First-principles data

When the product complex of the gas-phase abstraction WBr5 + GeH3 → WBr4 + GeH3Br (triplet) is calculated with ωB97X-D3(BJ), the S − S(separated reactants) at 298 K and 1 bar is -149.6 J/(mol K), the total Hirshfeld charge of the reactant 1 fragment is -0.21 e and the N<sub>α</sub> − N<sub>β</sub> on the first reactant fragment is 1.99.